First-principles data

Calculations on a neutral vacant silicon site in MnNi2Si (No. 225) (32-atom supercell) with DFT-PBEsol yield a DOS near E_F (about ±0.4 eV) of 0.689 states/eV per atom, a spin polarization near E_F of -23.70 %, a cell spin magnetic moment of 30.8 Bohr magnetons and a maximum local spin moment of 3.278 Bohr magnetons.
Calculations on Ga substituting for Si in Ni3Si (Pm-3m) (1 in 8) with DFT-PBE (remark: doubtful) yield a DOS near E_F (about ±0.4 eV) of 0.583 states/eV per atom.
Calculations on InSn3 (No. 225) with DFT-PBE (remark: doubtful) yield a DOS near E_F (about ±0.4 eV) of 0.582 states/eV per atom.
With DFT-PBEsol, we obtain for LaPdCu4 (No. 160) (remark: doubtful) a DOS near E_F (about ±0.4 eV) of 0.441 states/eV per atom.
With DFT (r2SCAN), we obtain for ordered Sn0.5Ge0.25Si0.25 (No. 156) a DOS near E_F (about ±0.4 eV) of 0.124 states/eV per atom.
Calculations on ruthenium-site gold (site 3 of 5) in Ta6NbRu5Cu2 (No. 6) (1 in every 10 substituted) with DFT-PBEsol yield a DOS near E_F (about ±0.4 eV) of 0.675 states/eV per atom.
Calculations on a neutral gallium antisite on the aluminum site (site 3 of 3) in GaAl5As6 (No. 12) (36-atom supercell) with DFT-PBE yield a DOS near E_F (about ±0.4 eV) of 0.293 states/eV per atom.
Calculations on silicon-site arsenic (site 3 of 4) in Pt3PdSi4 (No. 6) (1 in every 16 substituted) with DFT-PBEsol yield a DOS near E_F (about ±0.4 eV) of 0.269 states/eV per atom.
With DFT-PBEsol, we obtain for PdNiGeSi (No. 31) a DOS near E_F (about ±0.4 eV) of 0.317 states/eV per atom.
Calculations on a neutral vacant nitrogen site (site 1 of 4) in ZrTi2N3 (No. 10) (24-atom supercell) with DFT-PBEsol yield a DOS near E_F (about ±0.4 eV) of 0.413 states/eV per atom.
With DFT-PBE, we obtain for iridium-site gold in IrCuAl2 (No. 186) (1 in every 8 substituted) a DOS near E_F (about ±0.4 eV) of 0.364 states/eV per atom.
With DFT-PBE, we obtain for R-phase BiFeO3 (remark: not the ground state) a DOS near E_F (about ±0.4 eV) of 0.551 states/eV per atom, a spin polarization near E_F of -49.64 % and a maximum local spin moment of 3.155 Bohr magnetons. When BiFeO3 (R3c) is measured, the ordered moment is 3.7 μB (perovskite, for Fe, neutron diffraction).
Calculations on a neutral vacant hafnium site (next to 4 C and 2 N) in Hf4C3N (No. 221) (32-atom supercell) with DFT-PBEsol yield a DOS near E_F (about ±0.4 eV) of 0.184 states/eV per atom.
Calculations on GeSb2Se2Te2 (No. 166) with LAK (remark: doubtful: the average over energy may be far from the value at the Fermi level itself, and can even change the other way) yield a DOS near E_F (about ±0.4 eV) of 0.269 states/eV per atom.
Calculations on IrCoCu2Al4 (No. 35) with DFT (r2SCAN) yield a DOS near E_F (about ±0.4 eV) of 0.091 states/eV per atom.
Calculations on silicon-site germanium in Fe2Si (No. 139) (1 in every 9 substituted) with DFT-PBEsol yield a DOS near E_F (about ±0.4 eV) of 0.872 states/eV per atom, a spin polarization near E_F of 21.84 %, a cell spin magnetic moment of 20.62 Bohr magnetons and a maximum local spin moment of 1.226 Bohr magnetons.
With r2SCAN+rVV10, we obtain for Ir substituting for Pt in PtHg2GaPb2 (R-3m) (1 in 4) a DOS near E_F (about ±0.4 eV) of 0.369 states/eV per atom.
Calculations on a neutral W vacancy in TaWMoN3 (P3m1) (24-atom cell) with revTPSS yield a DOS near E_F (about ±0.4 eV) of 0.259 states/eV per atom.
With RPBE, we obtain for CSi7 (No. 146) a DOS near E_F (about ±0.4 eV) of 0.155 states/eV per atom.
With DFT-PBEsol, we obtain for PtNiAl3 (No. 8) (-0.5% biaxial strain in the (11-20) plane) a DOS near E_F (about ±0.4 eV) of 0.238 states/eV per atom.
With r2SCAN+rVV10, we obtain for silicon-site gallium in ordered TiSi0.5Ge0.5 (No. 47) (12.5% Ga doping) a DOS near E_F (about ±0.4 eV) of 0.563 states/eV per atom.
Calculations on a neutral titanium antisite on the silicon site (site 2 of 3) in ordered TiSi0.75Ge0.25 (No. 10) (32-atom supercell) with DFT (r2SCAN) yield a DOS near E_F (about ±0.4 eV) of 0.617 states/eV per atom.
Calculations on rhodium-site gold in RhCuAl4 (No. 97) (1 in every 4 substituted) with revTPSS yield a DOS near E_F (about ±0.4 eV) of 0.405 states/eV per atom.
Calculations on FeB-type TiSi (Pnma) with DFT (LDA) yield a DOS near E_F (about ±0.4 eV) of 0.422 states/eV per atom.
With DFT-PBEsol, we obtain for a neutral vacant gold site in AuSn (No. 63) (biaxially strained by -1.5% in the (11-20) plane, cell of 32 atoms) a DOS near E_F (about ±0.4 eV) of 0.372 states/eV per atom.
With DFT-PBEsol, we obtain for a free-standing 2D crystal of ZrSnS2Te2 a DOS near E_F (about ±0.4 eV) of 0.293 states/eV per atom.
With DFT-PBE, we obtain for carbon-site boron (site 1 of 3) in SnSi4C3Ge2 (No. 8) (11.1% B doping) a DOS near E_F (about ±0.4 eV) of 0.176 states/eV per atom.
With revTPSS, we obtain for Sb substituting for Te (next to 3 Ta) in TaWTe4 (P-6m2) (25% Sb) (remark: doubtful: the average over energy may be far from the value at the Fermi level itself, and can even change the other way) a DOS near E_F (about ±0.4 eV) of 0.428 states/eV per atom.
With DFT-PBEsol, we obtain for a neutral vacant cobalt site in CoCuSn2 (No. 164) (36-atom supercell) a DOS near E_F (about ±0.4 eV) of 0.616 states/eV per atom.
With DFT (LDA), we obtain for LaCo2Ge2 (No. 139) a DOS near E_F (about ±0.4 eV) of 0.891 states/eV per atom.
With DFT-PBEsol, we obtain for In substituting for Cd (next to 6 Se) in Cd4Se3S (Pm-3m) (6.25% In) a DOS near E_F (about ±0.4 eV) of 0.074 states/eV per atom.
With rev-vdW-DF2, we obtain for molybdenum-site aluminum in MoNbTe4 (No. 187) (1 in every 4 substituted) a DOS near E_F (about ±0.4 eV) of 0.740 states/eV per atom.